Simulation summary

ilmenite-type CuO3V in R-3, Cu-site vacancy, in the growth limit that most favours this defect
functional: r²SCAN with HSE06 band edges
formation energy with Fermi level at valence band top (charge 0): 1.10 eV
formation energy with Fermi level at valence band top (charge -1): 1.14 eV

anti-ThCr2Si2-type BiGd2O2 (001), top layer a half layer of Bi, then Gd
functional: r2SCAN
moment within spheres of topmost atoms (Gd): 6.83 μB

tetragonal F6HoNaRb2 in I4/m, native F interstitial, in the growth limit that most favours this defect
functional: r²SCAN with HSE06 band edges
formation energy with Fermi level at valence band top (charge +1): 0.64 eV
formation energy with Fermi level at valence band top (charge 0): 1.38 eV
formation energy with Fermi level at valence band top (charge -1): 3.97 eV

GaN, Al-Fe pair (Al_{Ga}–Fe_{Ga})
functional: HSE06
binding energy (positive if they attract) (Al_Ga(0) + Fe_Ga(0) → Al_Ga–Fe_Ga(0)): 0.01 eV
binding energy (positive if they attract) (Al_Ga(0) + Fe_Ga(-1) → Al_Ga–Fe_Ga(-1)): 0.03 eV

Bi2Ge2Te5 in R3m, neutral Ge vacancy, site 3a at 0 0 0.59, Ge-rich
functional: r²SCAN+rVV10
defect formation energy: -0.17 eV

orthorhombic Nb2PS10 in P21212, Br-for-S substitution, on the 4c site with fractional coordinates (0.19, 0.72, 0.07)
functional: DD-RSH-CAM
remark: further charges may be stable
transition level above valence band (+1/-1): 1.11 eV
transition level below conduction band (+1/-1): 1.90 eV

Ag3NSeO3 in R3c, (0001) surface, ending in half a plane of Ag over 3 O, from the bulk band edges
functional: HSE06
ionization potential: 6.37 eV

rhombohedral BaO3Ti in R3m, H in an interstitial position
functional: r²SCAN with HSE06 band edges
remark: further charges may be stable
unpaired electrons (charge +1): 0.00
unpaired electrons (charge 0): 1

Gd0.5Dy1.5O3 in Ia-3, disordered solid solution
functional: r2SCAN
energy of formation: -3.86 eV per atom

NbS3-I (10-2) in P-1, top layer S, then a half layer of S and S, from the bulk band edges
functional: r²SCAN+rVV10
ionization potential: 4.97 eV

monoclinic Al4Se7Sn in Pc, Al-site vacancy, position 2a, x/a = 0.5, y/b = 0.07, z/c = 0.0
functional: r²SCAN+rVV10 with HSE06 band edges
zero phonon line (electron capture at charge -2): 1.27 eV
relaxation energy (electron capture at charge -2): 0.56 eV
mean phonon energy (electron capture at charge -2): 24 meV
lower bound on the Huang Rhys factor (electron capture at charge -2): 23.5
classical barrier to nonradiative capture (electron capture at charge -2): 0.23 eV
emission peak if radiative (electron capture at charge -2): 0.72 eV

monoclinic GaInO4Zn in P2/m, Sn-vacancy pair (Sn_{Ga}–V_{Zn}), ordered alloy
functional: HSE06
remark: the host may rearrange around Sn_Ga–v_Zn(+2); a lower state of Sn_Ga–v_Zn(+2) may be missing; the host may rearrange around v_Zn(+1); a lower state of v_Zn(+1) may be missing
binding energy (positive if they attract) (Fermi level at the valence band's top): 0.27 eV

α-Al2O3 in R-3c, C on Al's site next to La on Al's site
functional: HSE06
remark: C_Al–La_Al(+3) may not be converged; the host may rearrange around C_Al–La_Al(+3)
transition level above valence band (+3/+2): 0.11 eV
transition level below conduction band (+3/+2): 8.00 eV

scheelite-type AsLaO4, As-site vacancy
functional: HSE06
transition level above valence band (+3/+2): 0.94 eV
transition level below conduction band (+3/+2): 5.34 eV
transition level above valence band (+2/+1): 1.90 eV
transition level below conduction band (+2/+1): 4.37 eV
transition level above valence band (+1/0): 2.77 eV
transition level below conduction band (+1/0): 3.50 eV

CsTmZnTe3 in Cmcm, V on Zn's site, in the growth that favours it most
functional: r²SCAN+rVV10 with HSE06 band edges
formation energy with Fermi level at valence band top (charge +3): 1.01 eV
formation energy with Fermi level at valence band top (charge +2): 0.26 eV
formation energy with Fermi level at valence band top (charge +1): 0.08 eV
formation energy with Fermi level at valence band top (charge 0): 0.72 eV
formation energy with Fermi level at valence band top (charge -1): 2.27 eV
formation energy with Fermi level at valence band top (charge -2): 4.39 eV

tetragonal MgMoO6Sr2 in I4/m, Mg-site vacancy, in the growth limit that most favours this defect
functional: r²SCAN with HSE06 band edges
remark: further charges may be stable
formation energy with Fermi level in mid gap: 2.48 eV

cubic GeRh2Zn (110) in Fm-3m, top layer GeRh2Zn, then GeRh2Zn
functional: r2SCAN
work function: 4.92 eV

tetragonal MnPt4Zn3 (101) in I4/mmm, top layer a half layer of Zn, then Pt, Zn, Pt and Mn
functional: r2SCAN
tensile surface stress averaged over directions: 1.8 N/m

monoclinic H2O3PRb (011) in P21/c, top layer H, then H and O, from the bulk band edges
functional: HSE06
ionization potential: 7.57 eV

orthorhombic CuSe in Cmcm, neutral Cu-site vacancy, Cu-rich growth conditions, 4c site at fractional coordinates (0, 0.08, 0.25)
functional: r2SCAN
unrelaxed formation energy: 0.66 eV
change of net moment: 0.0 μB

triclinic C2H5KN3O3PS2 (010) in P-1, top layer H, then HO, from the bulk band edges
functional: r²SCAN+rVV10
electron affinity: 1.87 eV

Na2LuMoO4(PO4) in Ibca, Ho on Na's site
functional: r²SCAN with HSE06 band edges
remark: further charges may be stable
zero phonon line (hole capture at charge +1): 4.28 eV
relaxation energy (hole capture at charge +1): 1.69 eV
mean phonon energy (hole capture at charge +1): 60 meV
classical barrier to nonradiative capture (hole capture at charge +1): 0.99 eV
emission peak if radiative (hole capture at charge +1): 2.58 eV
emission width at 300 K (hole capture at charge +1): 0.83 eV

rhombohedral Ba2CoLa2O12Te2 (01-15) in R-3, top layer O (out of TeO3), then LaO2, Ba, O, TeO2 (out of TeO3), Co, TeO3, O, Ba, LaO2, LaO2, Ba, O, TeO3 and Co
functional: r²SCAN+U
filled surface states above valence top: 0.76 eV
empty surface states below conduction bottom: 0.17 eV
tensile surface stress averaged over directions: 0.6 N/m

monoclinic Cl6Hg3S2Zr (100) in P21/c, top layer Cl, then Cl and Zr, from the bulk band edges
functional: HSE06
ionization potential: 8.89 eV

tetradymite-type Bi2Se2Te, antisite Se on the Bi sublattice
functional: HSE06
transition level above valence band (+1/-1): 0.48 eV
transition level below conduction band (+1/-1): 0.72 eV

Mg3As2 in Ia-3
functional: r²SCAN with HSE06 band edges
p type limit above valence band: 0.57 eV
n type limit below conduction band: -0.54 eV

KTi5Se8 in C2/m, (100) surface, ending in Se over Ti
functional: r2SCAN
moment within spheres of topmost atoms (Ti): 0.21 μB

monoclinic CdCu2S2Se2Si (101) in C2, top layer CdCu2S2Se2Si, then CdCu2S2Se2Si
functional: r2SCAN
tensile surface stress averaged over directions: 0.4 N/m

Li3AlN2 in Ia-3, Li vacancy, in the growth that favours it most
functional: r²SCAN with HSE06 band edges
remark: further charges may be stable
formation energy with Fermi level at valence band top (charge 0): 2.03 eV
formation energy with Fermi level at valence band top (charge -1): 2.95 eV

HgGa4As4Se in R3m, (11-20) surface, ending in HgGa4As4Se over HgGa4As4Se
functional: r²SCAN+rVV10
outer atoms move out from slab middle (Ga): -0.49 Å
outer atoms move out from slab middle (As): 0.20 Å
outer atoms move out from slab middle (Hg): -0.24 Å
outer atoms move out from slab middle (Se): 0.51 Å

Al4B6O15 in R3, Mg on Al's site, site 3a at 0 0 0, in the growth that favours it most
functional: r²SCAN with HSE06 band edges
remark: further charges may be stable
formation energy with Fermi level in mid gap: -0.09 eV

orthorhombic Cd2MgO3 (110) in Cmc21, top layer O, then Cd, from the bulk band edges
functional: HSE06
ionization potential: 6.81 eV